Relaxed structures from a DFT study of an O vacancy near the interface of amorphous Y2O3 on amorphous SiO2

They can include metastable forms and reference structures, such as a clean host or a free molecule. Learned potentials proposed many of the starting structures, and made any amorphous part.

A periodic cell (O129Si35Y40, charge -2), relaxed in r2SCAN:
204
Lattice="11 0 0 0 11 0 0 0 24.2653" pbc="T T T"
Si 1.239 5.836 0.146
Si 4.352 0.971 0.507
O 10.756 5.262 0.499
Y 9.081 6.742 0.526
Y 7.333 9.708 0.458
O 10.49 2.294 0.565
O 6.995 7.572 0.588
O 1.267 7.39 0.651
O 5.829 0.501 0.895
O 8.758 0.321 1.01
O 2.362 5.097 1.053
Y 5.164 6.716 1.157
O 5.525 4.587 1.251
O 9.135 8.669 1.48
O 3.373 1.637 1.645
O 8.008 3.141 1.728
O 3.797 8.363 1.693
O 0.92 0.031 1.861
Y 3.809 3.765 2.254
Y 10.168 4 2.322
O 8.716 5.953 2.511
O 6.702 9.711 2.521
Y 7.13 1.127 2.7
Y 2.08 7.036 2.807
Y 10.212 10.061 2.82
O 5.619 2.721 3.208
O 5.872 6.551 3.245
Y 7.595 7.867 3.191
Y 6.971 4.514 3.257
Y 1.981 1.116 3.418
O 0.533 2.827 3.532
O 0.634 8.499 3.643
O 3.311 5.289 3.687
O 0.478 5.613 3.718
Y 4.804 9.47 3.794
O 8.876 0.562 3.907
O 8.748 3.729 4.53
O 3.298 7.967 4.467
O 9.052 8.848 4.455
O 3.262 10.742 4.513
O 6.115 0.381 4.569
Y 10.289 7.063 4.84
O 3.04 2.597 4.862
O 0.635 0.315 4.99
Y 10.066 1.984 5.086
Y 1.741 4.369 5.091
Y 4.606 6.334 5.237
O 6.333 8.424 5.229
O 5.999 4.571 5.261
Y 5.225 2.233 5.38
Y 1.77 9.335 5.351
Y 7.735 10.333 5.519
O 8.847 6.464 6.4
O 0.526 3.001 6.511
O 3.025 5.473 6.533
O 0.621 7.586 6.463
Y 7.761 4.493 6.602
Y 2.117 1.358 6.718
O 4.194 1.238 7.151
O 6.463 2.695 7.244
O 4.286 8.161 7.309
O 1.898 10.284 7.426
Y 6.592 7.956 7.474
O 6.624 10.436 7.546
Y 2.364 7.098 7.863
O 6.567 5.835 8.069
Y 10.013 6.768 8.273
Y 4.439 10.235 8.33
O 8.882 8.832 8.405
Y 10.883 10.163 8.406
Y 7.66 1.234 8.454
O 9.07 4.481 8.545
Y 10.962 3.239 8.63
O 0.863 5.363 8.637
Y 4.625 2.792 8.706
O 2.114 2.146 8.861
O 0.559 8.216 9.08
O 9.884 1.307 9.2
O 5.946 8.611 9.534
O 4.764 1.009 9.85
O 6.603 2.954 9.88
Y 7.306 4.998 9.906
O 2.856 7.021 10.11
O 3.28 9.712 10.296
O 8.717 6.849 10.361
Y 7.857 9.079 10.364
O 0.729 10.709 10.41
O 3.726 3.978 10.514
Y 1.806 5.205 10.525
O 7.788 0.227 10.567
Y 2.628 0.852 10.752
O 0.352 3.539 10.996
Y 1.385 8.642 10.993
Y 4.612 7.967 11.107
Y 9.922 0.803 11.27
O 5.505 5.827 11.25
O 0.133 6.506 11.431
Y 6.188 1.604 11.581
Si 9.555 6.373 11.676
O 9.826 9.462 11.657
Si 4.595 4.581 11.786
O 8.887 4.879 11.906
O 8.351 2.282 12.24
O 1.135 1.605 12.444
O 6.446 8.955 12.433
O 4.145 0.764 12.523
O 5.417 3.456 12.532
Si 0.724 3.153 12.551
O 3.31 5.277 12.694
O 3.058 8.241 12.776
Si 8.864 3.605 12.961
O 9.075 7.295 12.954
Si 9.609 8.827 13.117
O 10.375 3.321 13.459
Si 2.038 4.933 13.667
O 0.072 8.721 13.821
Si 6.904 9.649 13.814
O 6.211 0.158 13.931
O 8.549 9.793 13.877
Si 4.539 0.339 13.997
O 1.074 6.245 13.99
O 8.01 4.077 14.23
Si 3.466 8.435 14.308
O 4.027 9.92 14.556
Si 0.806 7.629 14.794
O 4.548 7.344 14.87
O 4.021 1.402 15.115
O 2.562 4.597 15.178
O 6.606 8.848 15.201
O 6.916 6.247 15.268
O 2.183 8.272 15.288
Si 7.407 4.749 15.539
Si 5.944 7.458 15.68
O 6.152 3.87 16.042
O 0.025 4.174 15.976
O 10.905 7.476 16.123
Si 1.601 4.075 16.363
Si 3.299 1.68 16.524
O 1.921 2.509 16.488
O 8.559 4.748 16.698
O 9.379 2.24 16.883
Si 9.825 3.788 16.989
O 2.82 0.342 17.293
O 6.856 1.631 17.322
Si 5.893 2.959 17.336
O 5.771 7.416 17.317
O 4.341 2.569 17.385
Si 10.555 7.851 17.646
O 1.754 4.929 17.746
O 9.05 8.435 17.661
Si 8.368 1.526 17.928
O 4.151 9.281 17.967
O 6.775 9.676 18.104
O 8.923 0.039 18.175
Si 5.563 8.638 18.367
O 0.488 8.933 18.422
O 10.427 3.981 18.492
O 10.673 6.507 18.503
Si 8.319 9.59 18.514
Si 3.425 10.588 18.567
O 6.281 3.811 18.665
Si 0.5 5.154 18.781
O 4.492 0.595 19.241
O 8.346 2.328 19.341
O 2.378 10.103 19.696
Si 7.121 3.216 19.925
Si 1.054 9.208 19.925
O 5.588 8.421 19.977
O 8.477 9.228 20.09
O 1.009 5.197 20.294
Si 4.965 1.119 20.694
O 6.129 2.234 20.723
O 1.271 7.813 20.735
O 0.026 10.096 20.815
O 7.664 4.403 20.851
O 3.315 6.223 21.006
Si 1.719 6.317 21.228
O 3.698 1.805 21.405
O 8.397 6.89 21.384
Si 5.457 9.198 21.43
O 5.605 10.818 21.375
Si 8.306 8.495 21.502
O 5.886 6.155 21.701
Si 7.419 5.657 21.847
Si 4.361 5.862 22.194
O 4.184 8.798 22.221
O 6.907 8.906 22.227
O 4.318 4.236 22.343
Si 10.706 10.064 22.415
O 9.446 8.982 22.579
Si 3.607 2.82 22.683
O 1.333 5.984 22.751
O 10.239 0.495 23.028
O 1.034 9.786 23.232
O 8.132 1.98 23.303
O 2.175 2.75 23.313
O 7.787 5.243 23.353
O 3.991 6.6 23.555
O 4.742 2.256 23.768
Y 2.869 8.732 23.965
O 3.39 10.923 24.048
Y 1.273 0.965 24.249
Si 9.323 1.397 24.174
Y 6.826 3.393 24.187

A periodic cell (O129Si35Y40, charge +1, net moment 1 μB), relaxed in r2SCAN:
204
Lattice="11 0 0 0 11 0 0 0 24.2653" pbc="T T T"
Si 1.254 5.919 0.204
Y 9.075 6.648 0.389
Y 7.311 9.607 0.42
O 10.411 2.275 0.528
O 10.816 5.239 0.506
Si 4.287 0.858 0.564
O 6.962 7.5 0.608
O 1.238 7.452 0.764
O 5.692 0.242 1
O 8.733 0.239 0.961
O 2.457 5.232 1.05
Y 5.119 6.652 1.142
O 5.513 4.535 1.208
O 9.159 8.548 1.393
O 3.303 1.554 1.683
O 7.945 3.033 1.657
O 3.832 8.361 1.687
O 0.828 0.051 1.85
Y 3.757 3.708 2.107
Y 10.074 3.919 2.273
O 8.635 5.79 2.301
Y 7.152 1.038 2.615
O 6.854 9.618 2.56
Y 10.175 9.956 2.714
Y 2.117 7.06 2.827
O 5.562 2.63 3.089
Y 7.651 7.694 3.089
Y 6.933 4.394 3.174
O 5.886 6.418 3.271
Y 1.889 1.056 3.432
O 0.465 2.804 3.572
O 3.315 5.177 3.671
O 0.761 8.61 3.72
Y 4.856 9.421 3.66
O 0.517 5.714 3.771
O 8.912 0.486 3.886
O 8.802 3.788 4.35
O 9.059 8.724 4.373
O 6.133 0.318 4.493
O 3.407 7.912 4.476
O 3.371 10.764 4.461
O 2.978 2.535 4.84
Y 10.454 7.188 4.944
Y 1.664 4.311 5.005
Y 9.934 1.965 5.146
O 0.73 0.354 5.231
Y 5.124 2.127 5.163
Y 4.59 6.168 5.179
O 6.346 8.337 5.236
O 5.998 4.299 5.354
Y 1.989 9.351 5.403
Y 7.724 10.202 5.401
O 9.138 6.284 6.42
O 0.47 2.989 6.55
Y 7.924 4.458 6.467
O 2.94 5.41 6.55
O 8.141 2.258 6.602
O 0.682 7.891 6.618
Y 2.127 1.426 6.691
O 4.327 1.511 7.179
Y 6.407 7.968 7.435
O 4.167 8.156 7.381
O 2.141 10.374 7.51
O 6.557 10.384 7.479
O 6.605 5.809 7.982
Y 2.325 6.985 7.953
Y 10.97 9.931 8.149
Y 7.713 1.106 8.314
Y 4.328 10.257 8.326
Y 9.938 6.682 8.389
O 8.866 8.76 8.436
Y 10.935 3.22 8.635
O 9.069 4.487 8.656
Y 4.251 2.909 8.801
O 0.864 5.295 8.837
O 2.118 2.194 8.902
O 9.877 1.167 8.981
O 0.533 8.09 9.145
O 6.47 2.855 9.492
O 5.843 8.662 9.518
Y 7.234 4.929 9.818
O 4.521 1.053 9.882
O 2.775 6.954 10.293
Y 7.773 9.035 10.3
O 3.215 9.703 10.327
O 0.666 10.59 10.255
O 8.588 6.837 10.407
O 7.709 0.263 10.587
Y 2.485 0.786 10.761
O 3.624 4.007 10.819
Y 1.663 5.191 10.796
Y 9.886 0.523 11.043
O 0.429 3.295 10.956
Y 1.29 8.605 11.017
Y 4.547 8.018 11.092
O 5.497 5.879 11.231
Y 6 1.525 11.368
O 0.015 6.534 11.573
Si 9.425 6.417 11.725
O 9.721 9.35 11.687
Si 4.715 4.618 11.888
O 8.847 4.888 11.941
O 5.747 3.485 12.341
O 6.357 9.005 12.339
O 9.355 2.364 12.405
Si 0.106 2.673 12.395
O 4.066 0.872 12.545
O 0.792 1.26 12.5
O 3.018 8.461 12.809
O 8.917 7.26 13.038
Si 9.19 3.846 13.13
O 3.671 5.246 13.117
Si 9.476 8.783 13.176
O 10.822 3.889 13.469
Si 6.788 9.651 13.742
O 6.213 0.213 13.844
O 10.933 8.701 13.88
O 8.415 9.741 13.929
Si 4.573 0.501 14.004
O 1.586 6.603 14.174
O 8.167 4.047 14.309
Si 3.3 8.775 14.326
Si 3.052 5.933 14.419
O 4.123 10.073 14.629
O 4.148 7.261 14.878
Si 0.827 7.859 14.924
O 6.314 8.728 15.014
O 4.1 1.556 15.123
O 6.656 6.135 15.169
O 2.055 8.817 15.342
Si 7.402 4.742 15.558
Si 5.761 7.376 15.643
O 2.821 5.026 15.706
O 6.209 3.775 15.995
O 0.067 4.37 16.131
O 0.016 7.443 16.222
O 1.981 2.705 16.309
Si 3.31 1.824 16.511
Si 1.643 4.253 16.547
O 8.552 4.913 16.689
O 9.321 2.381 16.871
Si 9.8 3.92 17.059
O 5.555 7.418 17.239
O 2.774 0.511 17.274
O 6.839 1.582 17.305
Si 5.921 2.934 17.342
O 4.343 2.675 17.41
O 9.07 8.419 17.633
Si 10.572 7.851 17.728
Si 8.37 1.522 17.887
O 4.128 9.437 17.855
O 6.774 9.598 17.946
O 8.921 0.02 18.027
O 1.712 4.857 18.05
Si 5.482 8.698 18.289
O 0.515 8.949 18.435
Si 8.302 9.59 18.438
Si 3.396 10.714 18.53
O 6.386 3.807 18.62
O 10.287 4.036 18.604
O 10.646 6.528 18.604
Si 0.394 5.153 18.982
O 4.466 0.701 19.226
O 8.341 2.214 19.35
O 2.372 10.191 19.656
Si 7.171 3.187 19.912
O 5.497 8.475 19.884
Si 1.102 9.23 19.93
O 8.396 9.287 20.029
O 0.831 5.23 20.51
Si 4.954 1.163 20.699
O 6.108 2.295 20.725
O 1.413 7.829 20.689
O 7.774 4.383 20.782
O 0.022 10.052 20.814
O 3.293 6.021 21.013
Si 1.734 6.34 21.28
O 8.382 6.917 21.287
O 5.592 10.834 21.323
Si 8.232 8.519 21.432
Si 5.373 9.22 21.364
O 3.704 1.821 21.472
O 5.891 6.079 21.529
Si 7.439 5.651 21.732
O 4.061 8.844 22.105
Si 4.418 5.795 22.162
O 6.81 8.855 22.158
Si 10.656 10.042 22.403
O 4.46 4.186 22.502
O 9.344 9.017 22.536
Si 3.661 2.792 22.782
O 1.394 6.202 22.838
O 10.216 0.497 22.985
O 8.038 1.889 23.282
O 7.776 5.247 23.25
O 0.955 9.735 23.255
O 2.241 2.786 23.449
O 4.112 6.645 23.472
O 4.766 2.148 23.865
Y 2.837 8.709 23.918
O 3.296 10.89 24.035
Si 9.265 1.349 24.132
Y 6.795 3.4 24.083
Y 1.223 0.959 24.23

A periodic cell (O129Si35Y40), relaxed in r2SCAN:
204
Lattice="11 0 0 0 11 0 0 0 24.2653" pbc="T T T"
Y 1.227 0.96 0.008
Si 1.254 5.887 0.18
O 10.799 5.254 0.515
Y 9.079 6.686 0.452
Y 7.319 9.63 0.462
Si 4.289 0.875 0.594
O 10.428 2.286 0.559
O 6.971 7.524 0.636
O 1.268 7.427 0.724
O 5.702 0.267 1.017
O 8.73 0.27 0.999
O 2.43 5.18 1.05
O 5.521 4.559 1.241
Y 5.136 6.671 1.177
O 9.161 8.585 1.458
O 3.301 1.549 1.725
O 7.96 3.077 1.688
O 3.825 8.368 1.708
O 0.827 0.041 1.893
Y 3.765 3.711 2.143
Y 10.113 3.967 2.31
O 8.662 5.85 2.382
Y 7.146 1.071 2.635
O 6.837 9.64 2.59
Y 2.108 7.043 2.831
Y 10.17 9.978 2.798
O 5.578 2.659 3.116
Y 6.951 4.428 3.216
Y 7.642 7.744 3.175
O 5.894 6.445 3.308
Y 1.887 1.028 3.482
O 0.484 2.793 3.57
O 3.33 5.187 3.689
O 0.517 5.664 3.743
O 0.74 8.574 3.739
Y 4.812 9.421 3.683
O 8.884 0.511 3.93
O 8.834 3.822 4.375
O 6.06 0.33 4.476
O 3.389 7.89 4.489
O 9.056 8.779 4.472
O 3.3 10.712 4.513
O 2.987 2.524 4.849
Y 10.421 7.13 4.92
Y 9.969 2.021 5.122
Y 1.696 4.314 5.05
Y 5.131 2.168 5.208
Y 4.59 6.181 5.237
O 6.326 8.41 5.238
O 0.635 0.313 5.293
O 6.019 4.302 5.378
Y 7.626 10.28 5.432
Y 1.957 9.275 5.476
O 9.069 6.292 6.383
O 8.157 2.055 6.505
O 0.502 2.988 6.532
Y 7.945 4.431 6.519
O 2.996 5.364 6.582
O 0.713 7.668 6.598
Y 2.138 1.405 6.738
O 4.333 1.49 7.186
O 4.188 8.12 7.398
Y 6.418 7.963 7.471
O 2.148 10.344 7.521
O 6.612 10.427 7.47
O 6.64 5.827 7.965
Y 2.352 6.918 8.051
Y 10.001 6.716 8.33
Y 0.026 10.028 8.341
Y 7.644 1.18 8.408
O 8.964 8.866 8.356
Y 4.353 10.267 8.394
O 9.069 4.452 8.551
Y 10.948 3.227 8.666
O 9.899 1.098 8.847
O 0.845 5.296 8.847
O 2.134 2.162 8.924
Y 4.277 2.884 8.86
O 0.584 8.116 9.158
O 6.513 2.899 9.391
O 5.895 8.704 9.521
Y 7.293 4.935 9.831
O 4.611 1.062 9.932
O 8.687 6.854 10.325
Y 7.871 9.101 10.294
O 3.247 9.694 10.323
O 0.699 10.62 10.32
O 2.756 6.943 10.392
O 7.751 0.254 10.473
O 3.662 4.162 10.668
Y 2.55 0.776 10.873
O 0.079 3.153 10.899
Y 1.62 5.102 10.88
Y 9.971 0.866 11.108
O 5.576 5.959 11.134
Y 4.581 8.05 11.115
Y 1.3 8.588 11.08
Y 6.184 1.577 11.492
O 0.033 6.537 11.606
Si 9.439 6.384 11.698
O 9.719 9.504 11.703
Si 4.722 4.734 11.779
O 8.84 4.869 11.841
O 8.314 2.295 12.073
O 5.684 3.566 12.246
O 0.869 1.296 12.426
O 6.39 9.065 12.359
Si 0.729 2.948 12.514
O 4.167 0.875 12.602
O 3.049 8.543 12.838
Si 8.859 3.566 12.877
O 8.895 7.311 12.94
O 3.756 5.441 13.006
Si 9.482 8.822 13.136
O 10.338 3.26 13.425
O 10.948 8.682 13.828
Si 6.824 9.662 13.785
O 6.264 0.221 13.946
O 8.444 9.713 13.997
Si 4.627 0.519 14.075
O 7.932 4.071 14.099
O 1.603 6.633 14.185
Si 3.078 5.964 14.345
Si 3.307 8.824 14.366
O 4.132 10.11 14.715
O 4.134 7.303 14.91
Si 0.827 7.886 14.91
O 6.313 8.74 15.044
O 4.159 1.585 15.192
O 6.609 6.146 15.154
O 2.034 8.86 15.35
Si 7.364 4.724 15.425
O 2.898 4.965 15.572
Si 5.749 7.387 15.656
O 6.184 3.806 16.01
O 0.128 4.355 15.961
O 0.004 7.491 16.214
O 2.022 2.718 16.396
Si 1.687 4.281 16.438
O 8.594 4.871 16.488
Si 3.354 1.844 16.571
O 9.375 2.36 16.817
Si 9.853 3.912 16.881
O 2.807 0.52 17.316
O 6.88 1.639 17.339
O 5.582 7.43 17.263
Si 5.95 2.985 17.365
O 4.382 2.681 17.496
O 9.068 8.48 17.636
Si 10.565 7.902 17.717
Si 8.422 1.576 17.881
O 1.72 5.015 17.892
O 4.123 9.413 17.894
O 6.771 9.64 17.987
O 8.931 0.064 18.081
Si 5.498 8.703 18.311
O 10.34 4.087 18.43
O 0.519 8.979 18.449
Si 8.304 9.634 18.464
O 6.429 3.871 18.636
O 10.616 6.585 18.608
Si 3.41 10.703 18.561
Si 0.414 5.21 18.863
O 4.502 0.661 19.26
O 8.422 2.304 19.332
O 2.383 10.188 19.692
Si 7.219 3.224 19.907
O 5.525 8.484 19.913
Si 1.105 9.233 19.948
O 8.413 9.301 20.054
O 0.885 5.223 20.392
Si 5.009 1.164 20.708
O 6.169 2.285 20.69
O 1.403 7.825 20.711
O 7.783 4.396 20.837
O 0.036 10.061 20.843
O 3.308 6.044 21.029
Si 1.731 6.313 21.25
O 8.394 6.926 21.308
Si 5.408 9.231 21.39
O 5.641 10.845 21.365
O 3.769 1.831 21.486
Si 8.255 8.528 21.454
O 5.9 6.099 21.586
Si 7.45 5.671 21.774
O 4.1 8.857 22.139
Si 4.416 5.811 22.193
O 6.839 8.86 22.191
Si 10.67 10.052 22.43
O 4.456 4.2 22.523
O 9.368 9.016 22.564
Si 3.672 2.795 22.795
O 1.364 6.102 22.8
O 10.217 0.5 23.022
O 8.051 1.918 23.316
O 7.792 5.279 23.297
O 0.971 9.753 23.283
O 2.237 2.759 23.428
O 4.092 6.648 23.51
O 4.761 2.18 23.912
Y 2.855 8.72 23.932
Y 6.81 3.431 24.119
O 3.307 10.903 24.063
Si 9.274 1.368 24.166

A periodic cell (O129Si35Y40), relaxed in r2SCAN:
204
Lattice="11 0 0 0 11 0 0 0 24.2653" pbc="T T T"
Si 1.231 5.884 0.149
Y 9.066 6.713 0.429
Y 7.307 9.661 0.439
O 10.414 2.297 0.535
O 10.768 5.273 0.502
Si 4.282 0.906 0.589
O 6.961 7.553 0.624
O 1.261 7.428 0.682
O 5.707 0.314 0.993
O 8.734 0.279 1.019
O 2.378 5.167 1.048
O 5.52 4.588 1.228
Y 5.133 6.7 1.167
O 9.144 8.608 1.452
O 3.305 1.577 1.73
O 7.962 3.096 1.702
O 3.81 8.385 1.711
O 0.814 0.074 1.882
Y 3.756 3.747 2.109
Y 10.1 3.995 2.283
O 8.652 5.877 2.369
Y 7.133 1.092 2.63
O 6.807 9.671 2.572
Y 2.085 7.07 2.81
Y 10.144 10.022 2.775
O 5.574 2.689 3.102
Y 6.95 4.456 3.218
Y 7.633 7.781 3.151
O 5.893 6.471 3.297
Y 1.871 1.089 3.452
O 0.472 2.845 3.561
O 3.329 5.223 3.663
O 0.706 8.605 3.703
Y 4.795 9.455 3.684
O 0.508 5.709 3.755
O 8.869 0.557 3.938
O 8.825 3.88 4.402
O 6.055 0.362 4.481
O 3.354 7.934 4.489
O 9.038 8.822 4.454
O 3.281 10.767 4.483
O 2.969 2.569 4.852
Y 10.389 7.17 4.912
Y 1.697 4.368 5.044
Y 9.965 2.073 5.113
Y 5.106 2.201 5.177
Y 4.599 6.23 5.202
O 6.322 8.441 5.228
O 0.626 0.368 5.275
O 6.019 4.319 5.389
Y 1.898 9.353 5.419
Y 7.624 10.313 5.433
O 9.028 6.382 6.416
O 0.492 3.03 6.547
Y 7.95 4.476 6.541
O 2.999 5.451 6.535
O 8.243 2.107 6.58
O 0.666 7.772 6.575
Y 2.138 1.434 6.721
O 4.334 1.481 7.154
O 4.243 8.204 7.359
Y 6.445 7.992 7.464
O 2.142 10.365 7.51
O 6.642 10.471 7.486
Y 2.38 7.074 7.928
O 6.611 5.852 7.969
Y 10.023 6.81 8.336
O 9.013 8.977 8.398
Y 0.056 10.107 8.403
Y 4.38 10.296 8.39
Y 7.671 1.22 8.453
O 9.095 4.53 8.589
Y 10.971 3.295 8.657
O 0.871 5.398 8.688
Y 4.339 2.904 8.79
O 2.133 2.194 8.883
O 9.924 1.224 9.007
O 0.624 8.217 9.166
O 6.543 2.956 9.363
O 5.925 8.723 9.523
Y 7.266 4.996 9.835
O 4.672 1.106 9.904
O 2.85 7.061 10.189
O 8.637 6.908 10.315
Y 7.874 9.133 10.327
O 3.285 9.771 10.358
O 0.744 10.735 10.416
O 7.784 0.291 10.536
O 3.609 4.087 10.548
Y 1.706 5.313 10.639
Y 2.61 0.875 10.85
O 0.323 3.541 10.989
Y 4.622 8.053 11.146
Y 1.382 8.681 11.102
Y 9.934 0.842 11.188
O 5.469 5.914 11.167
O 0.026 6.583 11.436
Y 6.16 1.578 11.556
Si 4.578 4.679 11.746
Si 9.446 6.448 11.662
O 9.804 9.543 11.652
O 8.799 4.952 11.869
O 8.326 2.37 12.082
O 5.542 3.529 12.263
O 6.454 9.056 12.399
O 1.057 1.623 12.463
O 4.152 0.854 12.561
Si 0.673 3.183 12.566
O 3.372 5.28 12.779
O 3.05 8.296 12.792
Si 8.795 3.659 12.905
O 8.971 7.387 12.917
Si 9.581 8.89 13.11
O 10.305 3.397 13.425
Si 2.061 4.954 13.716
O 0.06 8.714 13.767
Si 6.906 9.704 13.812
O 6.216 0.221 13.92
O 8.547 9.866 13.885
Si 4.547 0.399 14.036
O 1.111 6.284 13.973
O 7.906 4.068 14.167
Si 3.45 8.491 14.332
O 4.03 9.972 14.556
Si 0.794 7.659 14.792
O 4.521 7.389 14.874
O 4.03 1.46 15.142
O 2.551 4.607 15.222
O 6.873 6.258 15.223
O 6.595 8.869 15.168
O 2.151 8.344 15.287
Si 7.362 4.758 15.503
Si 5.931 7.482 15.668
O 6.114 3.885 16.03
O 0.015 4.181 15.97
O 10.879 7.498 16.104
Si 1.578 4.075 16.399
O 1.9 2.51 16.503
Si 3.29 1.705 16.557
O 8.544 4.769 16.624
O 9.342 2.259 16.858
Si 9.794 3.804 16.965
O 2.828 0.349 17.29
O 6.828 1.641 17.303
Si 5.877 2.978 17.335
O 5.764 7.441 17.299
O 4.321 2.604 17.418
Si 10.532 7.862 17.639
O 9.026 8.439 17.659
O 1.72 4.92 17.784
Si 8.344 1.526 17.903
O 4.134 9.295 17.993
O 8.912 0.041 18.132
O 6.754 9.696 18.099
Si 5.551 8.65 18.366
O 0.474 8.935 18.415
O 10.366 4.001 18.479
O 10.649 6.518 18.492
Si 8.3 9.605 18.503
Si 3.407 10.605 18.584
O 6.297 3.828 18.653
Si 0.449 5.158 18.797
O 4.446 0.629 19.277
O 8.322 2.294 19.334
O 2.344 10.132 19.699
Si 7.118 3.21 19.911
Si 1.046 9.201 19.915
O 5.589 8.414 19.974
O 8.449 9.262 20.088
O 0.94 5.202 20.319
Si 4.96 1.128 20.722
O 6.1 2.269 20.73
O 1.322 7.807 20.711
O 7.693 4.386 20.834
O 0.001 10.054 20.824
O 3.301 6.109 21.026
Si 1.71 6.305 21.223
O 8.385 6.897 21.34
Si 5.442 9.203 21.415
O 5.63 10.82 21.365
O 3.718 1.783 21.513
Si 8.275 8.5 21.481
O 5.879 6.124 21.659
Si 7.42 5.656 21.794
Si 4.376 5.826 22.205
O 4.146 8.831 22.189
O 6.877 8.878 22.234
Si 10.67 10.042 22.415
O 4.394 4.205 22.474
O 9.403 8.968 22.589
Si 3.634 2.799 22.781
O 1.326 6.047 22.765
O 10.192 0.48 23.02
O 8.021 1.89 23.331
O 7.789 5.254 23.309
O 0.987 9.778 23.256
O 2.205 2.771 23.43
O 4.025 6.624 23.541
O 4.732 2.22 23.911
Y 2.851 8.737 23.928
Y 6.801 3.425 24.126
O 3.301 10.923 24.071
Y 1.212 0.965 24.244
Si 9.265 1.363 24.162
